Simulation summary

At the optB86b-vdW on r2SCAN geometries level, Ag impurity in Al3Sc (Pm-3m, No. 221) (rich conditions defined by equilibrium with the elemental solids or by vacancy formation energies falling to zero, other intermetallic or compound phases disregarded) (remark: the same calculation in r2SCAN missed its lab check) shows an equilibrium E_a for Al-vacancy-assisted diffusion from the ground-state site, Al-rich of 2.56 eV and an activation energy for Al-vacancy-mediated diffusion at equilibrium under Sc-rich conditions, referenced to the most stable site of 1.92 eV.
According to optB86b-vdW on r2SCAN geometries, Na impurity in CuAl2 (I4/mcm, No. 140) (rich conditions defined by equilibrium with the elemental solids or by vacancy formation energies falling to zero, other intermetallic or compound phases disregarded) (remark: the same calculation in r2SCAN missed its lab check; this route is in doubt) has an activation energy for Al-vacancy-mediated diffusion at equilibrium under Cu-rich conditions, referenced to the most stable site of 1.54 eV and an equilibrium E_a for Al-vacancy-assisted diffusion from the ground-state site, Al-rich of 1.78 eV.